DFT results

- orthorhombic Ga<sub>2</sub>GeNa<sub>2</sub>Se<sub>6</sub> in Fdd2, In-for-Ge substitution (In<sub>Ge</sub>), 1 of 4 replaced: DFT (LDA) (remark: doubtful) net spin moment of the cell 0.438 μB, largest spin moment on one atom 0.041 μB
- Ba2Pt2InPbGe4 in P4mm: DFT (PBEsol) density of states within about 0.4 eV of the Fermi level 0.355 states/eV per atom
- Hf5Te4 in I4/m, Ca substituting for Hf (13-fold site), 1 in 15: PET-OMat-S (machine-learned potential) substitution energy 0.07 eV
- rhombohedral IrO<sub>8</sub>Ru<sub>3</sub> in R-3: MACE-MPA-0 (machine-learned potential) transverse speed of sound in a polycrystal 3.683 km/s, elastic Debye temperature 568.1 K
- rhombohedral CaSn<sub>2</sub>(11-20) slab in R-3m, t<sub>film</sub> = 6.6 Å: DFT (r2SCAN) density of states within about 0.2 eV of the Fermi level 0.847 states/eV per atom
- monoclinic Ge<sub>4</sub>Y<sub>5</sub> in C2/m: r2SCAN+D3(BJ)-ATM calculated band gap 0.00 eV
- triclinic B<sub>2</sub>Pt<sub>5</sub> in P-1: DFT (PBEsol) density of states within about 0.4 eV of the Fermi level 0.383 states/eV per atom
- triclinic Cd<sub>2</sub>Mg<sub>2</sub>STe<sub>3</sub> in P1, As-for-Te substitution (As<sub>Te</sub>) (next to 3 Cd and 1 Mg), 1 of 12 replaced: SG4 substitution energy 1.57 eV
- tetragonal Ba<sub>3</sub>Mg<sub>4</sub>Sr in P4/mmm, neutral Ba vacancy (V<sub>Ba</sub>) (14-fold site), 32-atom host supercell, chemical potentials taken from the elemental phases: WC (remark: doubtful: it includes the strain energy of another functional's geometry) formation energy 2.57 eV
- SbSeCl in P63mc, sheet, 1 layer: GAM (remark: doubtful) ionization potential 6.59 eV
- orthorhombic HfO<sub>4</sub>Zn<sub>2</sub> in Pbam: r2SCAN+rVV10 (remark: doubtful: it includes the strain energy of another functional's geometry) formation energy -2.59 eV/atom
- ZnFePO5 in P-1, neutral Fe vacancy (site 2 of 2), 32-atom cell: DFT (PBEsol) net spin moment of the cell 4 μB, largest spin moment on one atom 2.947 μB
- cubic CGa<sub>2</sub>Ti<sub>6</sub>(111) slab in Fm-3m, t<sub>film</sub> = 9.4 Å: DFT (PBEsol) mean distance to the nearest neighbour 2.229 Å, distance between the film's outermost nuclei 7.123 Å, shortest distance between two atoms 2.033 Å
- Ga4Al3P3As4 in Cm, neutral As-on-Al antisite (next to 1 As and 3 P), 28-atom cell, from the pure elements: r2SCAN+rVV10 formation energy 3.04 eV
- monoclinic H<sub>2</sub>O<sub>13</sub>Ti<sub>6</sub> in C2/m, neutral O vacancy (V<sub>O</sub>) (site 6 of 7), 42-atom host supercell, chemical potentials taken from the elemental phases: DFT (r2SCAN) formation energy 5.62 eV
- Ru4Au5 in I4/mmm: MACE-MPA-0 (machine-learned potential) volume 16.2 Å³/atom